Computed values

With r2SCAN, we obtain for hexagonal CaP(11-20) (P-62m) a surface energy of 0.83 J/m2.